| Compound | Space group | System | Method | Remark | Result |
|---|---|---|---|---|---|
| amorphous InGaZnO₄ | - | O atom (bonded to 3 Ga and 1 Zn; 3.19 Å from the defect) at an O vacancy holding one H (charge -1; as H on metal; the missing O was bonded to 2 In and 1 Zn; nearest metals In at 2.0 Å, In at 2.1 Å, Zn at 2.4 Å, Ga at 2.8 Å and Ga at 2.9 Å) | DFT-r2SCAN | not checked against measurements; a learned potential made the glass; metals trap two of the electrons, and in HSE06 such forms are almost never as stable as charge +1; without the cell's charged background, about 0.2 eV higher per unit of positive charge; with the core hole its sign may differ | initial-state oxygen 1s core-electron binding energy minus its mean value in the film without defects 0.49 eV; defect-induced initial-state shift in the O 1s binding energy of the same atom -0.12 eV |
| reaction Mo(N(CH3)2)4(NH)* → Mo(N(CH3)2)3(NH)* + N(CH3)2* on Mo/N-terminated β-Mo2N(001) | - | - | RPBE//rev-vdW-DF2 | - | reaction barrier measured from the adsorbed reactant 0.17 eV |
| diamond cubic silicon | Fd3̄m | C–H defect pair (Cᵢ–Hᵢ), N↑ − N↓ equivalent to 1 μB at q = 0 and 0 μB at q = -1 | HISS + one-dimensional multiphonon theory with HSE06 coupling | such values missed their lab check badly, and real capture can be far faster | direct multiphonon electron capture cross-section at 300 K, charge state 0 3.5e-15 cm² |
| amorphous In-Ga oxide (In:Ga = 3:1) | - | O atom (bonded to 2 In and 1 Ga; 2.53 Å from the defect) at an O vacancy holding two H (charge 0; as two H on metals; the missing O was bonded to 1 In and 2 Ga; nearest metals Ga at 1.9 Å, Ga at 2.0 Å, In at 2.3 Å, In at 3.2 Å and Ga at 3.2 Å) | DFT-r2SCAN | such values missed their lab check; a learned potential made the glass | NQCC C_Q for ¹⁷O 5.30 MHz; quadrupolar asymmetry parameter η_Q 0.37 |
| gaseous PCl2 | - | - | PBE0-D3(BJ) | - | r(P-Cl) between the central atom and the ligand 2.034 angstrom; IAO charge on the central P 0.42 e; QTAIM charge on the central P 1.13 e |
| the reaction SiF2I2* → SiFI2* + F* on Si-terminated NiSi2(111) | - | - | optB88-vdW//rev-vdW-DF2 | the same calculation in rev-vdW-DF2 missed its lab check; only an estimate, as no saddle converged | reaction barrier measured from the adsorbed reactant 0.44 eV; energy of the activated complex relative to the reactant in the gas phase -0.17 eV |
| eighth intermediate in the aqueous cleavage of the Si-N bond of Si(NH2)2F-NHSiH3 (a cluster model of silicon nitride) by water (helped by H2SO4) | - | 3 further explicit waters, etchant at 1 mol/L, its parts already together, associative path; at this point: adduct | B3LYP-D4/C-PCM | - | d(Si–N) for the bond to the leaving group 1.955 angstrom |
| amorphous In-Ga-Zn oxide (In:Ga:Zn = 3:1:2) | - | O atom (bonded to 4 In; 2.51 Å from the defect) at an O vacancy holding one H (charge +1; as H on metal; the missing O was bonded to 4 In; nearest metals In at 2.0 Å, In at 2.3 Å, In at 2.4 Å, In at 2.4 Å and In at 3.4 Å) | LAK on r²SCAN geometries | such values missed their lab check; a learned potential made the glass; the structure isn't a minimum in HSE06; includes a lasting rearrangement of the glass | NQCC C_Q for ¹⁷O 2.23 MHz |